DD-RSH-CAM with spin-orbit coupling predicts that elpasolite BiNaCs2Br6 has a theoretical difference between the lowest direct and fundamental band gaps (E_dir − Eg) in DD-RSH-CAM of 0.31 eV.
anisotropic Eliashberg theory in PBEsol predicts that AcLa4 (R-3m) has a superconducting critical temperature Tc (anisotropic Migdal–Eliashberg) of 12.5 K.
r2SCAN+U gives MoCrZnO4 (Imma) a theoretical VBM–CBM gap of 2.39 eV.
rev-vdW-DF2 predicts that In2S3 (R3m) has a net magnetic moment μ of 0.00 μB/atom.
PBEsol predicts that ZrTiN2 (R-3m) has a PBEsol (∂P/∂T)_V at 300 K of 5.79 MPa/K.
HSE06 predicts that GeSb2Se3S (R3m) has a theoretical VBM–CBM gap of 0.68 eV.
r²SCAN predicts that L12 Al3Tm has a heat of formation of -0.45 eV atom⁻¹.
r²SCAN predicts that Zr3Sb (I-4) has a √⟨v_F²⟩ of 1.55 10⁵ m/s.
r2SCAN+U predicts that NiZnF6 (R-3) has a net magnetic moment μ of 0.00 μB/atom.
r2SCAN+rVV10 predicts that CaPoF6 (R-3) has a theoretical VBM–CBM gap of 5.67 eV.
r2SCAN+rVV10 gives CaTiN2 (Pmmn) a theoretical EP at the smallest direct gap of 0.81 eV.
r²SCAN gives Be3Pd4 (I4/mmm) a net magnetic moment μ of 0.00 μB/atom.